{"compound": "hexagonal zirconium monoxide", "system": "+1.6% strain applied along the [1-100] axis", "method": "r²SCAN", "N(E) within ~0.2 eV of EF [states/eV per atom]": 0.035, "elastic strain energy [meV per atom]": 3.032, "axial stress under uniaxial loading (tensile positive) [GPa]": 4.714}
{"compound": "Co2LiSn", "space_group": "Fm-3m", "system": "on the lattice of Co2FeSn", "method": "HSE", "magnetic moment per atom [Bohr magnetons per atom]": 0.9}
{"compound": "Sc2O", "space_group": "P6_3mc", "method": "MACE-MPA-0 (machine-learned potential)", "remark": "without LO-TO splitting", "highest-frequency Γ mode without LO–TO splitting [cm⁻¹]": 359}
{"compound": "Ti5Pd", "space_group": "P4/mmm", "method": "GGA-PBEsol", "(ρλ)_ab [10⁻¹⁶ Ω m²]": 8.572, "ρλ product along [001] [10⁻¹⁶ Ω m²]": 19.17, "Poisson's ratio (Voigt–Reuss–Hill average)": 0.345, "longitudinal wave speed cL in a polycrystal [km s⁻¹]": 5.675, "polycrystalline shear wave velocity [km s⁻¹]": 2.763, "Debye characteristic temperature from elastic data [K]": 365.5}
{"compound": "KRbBr2F2", "space_group": "Cmcm", "method": "r²SCAN", "maximum first-shell F–neighbour separation r_max [Å]": 2.816}
{"compound": "SiO2 (silica)", "space_group": "Cc", "system": "-0.8% (010) biaxial strain", "method": "HISS", "calculated band gap Eg [eV]": 8.6, "experiment": "unstrained SiO2 (quartz, P3121): band gap 9.0 eV (approximate)"}
{"compound": "B6Sb5P", "space_group": "P31m", "method": "HSE", "hole eff. mass (directional harmonic avg.) [m0]": 0.285}
{"compound": "In2ScN3", "space_group": "P3m1", "system": "+1% (0001) biaxial strain", "method": "MGGAC", "calculated band gap Eg [eV]": 1.1}
{"compound": "B2AsSb", "space_group": "R3m", "system": "+3% strain applied along the [1-100] axis", "method": "SOGGA", "elastic strain energy [meV per atom]": 10.21, "axial stress under uniaxial loading (tensile positive) [GPa]": 6.924}
{"compound": "Zr5TiSn2", "space_group": "I4/mmm", "system": "+1.5% shear strain between [001] and [110]", "method": "LAK", "N(E) within ~0.2 eV of EF [states/eV per atom]": 1.058, "elastic strain energy [meV per atom]": 1.282, "τ_shear [GPa]": 1.211}
{"compound": "IrRu2Hf3", "space_group": "P4/mmm", "method": "GGA-PBEsol", "E_form [eV atom⁻¹]": -0.8}
{"compound": "Al4W2Nb5Ti", "space_group": "I4mm", "method": "AM05", "N(E) within ~0.4 eV of EF [states/eV per atom]": 0.761}